Q: What does r2SCAN+rVV10 with HSE06 band edges give for the ZrO2(100) (P4_2/nmc)/InSb(110) (F-43m) interface?
A: The barrier height for holes going from ZrO2 to InSb is -3.53 eV and the barrier height for electrons going from InSb to ZrO2 is 2.08 eV.

Task: estimate the r2SCAN+rVV10 with HSE06 band edges result for the GeSe(100) (Pnma)/La2Si2O7(001) (P2_1/c) interface.
Answer: barrier height for holes going from GeSe to La2Si2O7 3.05 eV and barrier height for electrons going from La2Si2O7 to GeSe -2.56 eV

Q: What does r2SCAN+rVV10 with HSE06 band edges give for Fm-3m NaCl(100) on Fm-3m BaO(100)?
A: The barrier height for holes going from NaCl to BaO is -2.11 eV and the barrier height for electrons going from BaO to NaCl is 1.35 eV.

Task: estimate the r2SCAN+rVV10 with HSE06 band edges result for the ScPO4(110) (I4_1/amd)/Ga2O3(100) (C2/m) interface.
Answer: barrier height for holes going from ScPO4 to Ga2O3 -1.30 eV and barrier height for electrons going from Ga2O3 to ScPO4 1.24 eV

Task: estimate the r2SCAN+rVV10 with HSE06 band edges result for the K2O(111) (Fm-3m)/CeO2(111) (Fm-3m) interface.
Answer: barrier height for holes going from K2O to CeO2 2.09 eV and barrier height for electrons going from CeO2 to K2O 1.82 eV

Q: What does r2SCAN+rVV10 with HSE06 band edges give for the Cu2SiSe3(010) (Cc)/BaTiO3(110) (P4mm) interface?
A: The barrier height for holes going from Cu2SiSe3 to BaTiO3 is 2.95 eV and the barrier height for electrons going from BaTiO3 to Cu2SiSe3 is 1.08 eV.

Q: What does r2SCAN+rVV10 with HSE06 band edges give for the InGaP2(100) (P-4m2) [zincblende (110)]/BaTiO3(110) (P4mm) interface?
A: The barrier height for holes going from InGaP2 to BaTiO3 is 3.17 eV and the barrier height for electrons going from BaTiO3 to InGaP2 is 1.67 eV.

Q: What does r2SCAN+rVV10 with HSE06 band edges give for the InSe(0001) (P6_3/mmc)/La2O2Se(0001) (P-3m1) interface, lattice match 2?
A: The barrier height for holes going from InSe to La2O2Se is -0.692 eV and the barrier height for electrons going from La2O2Se to InSe is -2.83 eV.

Task: estimate the r2SCAN+rVV10 with HSE06 band edges result for the LiF(100) (Fm-3m)/BaHfN2(001) (P4/nmm) interface.
Answer: barrier height for holes going from LiF to BaHfN2 -5.71 eV and barrier height for electrons going from BaHfN2 to LiF 3.99 eV

Task: estimate the r2SCAN+rVV10 with HSE06 band edges result for Pm-3m CsAu(110) on Pm-3m BaSnO3(110), fit 4.
Answer: barrier height for holes going from CsAu to BaSnO3 1.75 eV and barrier height for electrons going from BaSnO3 to CsAu 0.239 eV

Task: estimate the r2SCAN+rVV10 with HSE06 band edges result for the BP(110) (F-43m)/CuGaSe2(110) (I-42d) interface.
Answer: barrier height for holes going from BP to CuGaSe2 0.222 eV and barrier height for electrons going from CuGaSe2 to BP 0.808 eV

Task: estimate the r2SCAN+rVV10 with HSE06 band edges result for R3m RbIO3(11-20) on P42/mnm SnO2(110).
Answer: barrier height for holes going from RbIO3 to SnO2 1.40 eV and barrier height for electrons going from SnO2 to RbIO3 2.13 eV